## gas-phase dissociative electron attachment e⁻ + TiCl3(NEtMe) → TiCl2(NEtMe)⁻ + Cl
PBE0-D3(BJ)//ωB97X-D3(BJ) results
remark: not checked against measurements
minimum energy thermochemically required for the reaction at 0 K: 2.88 eV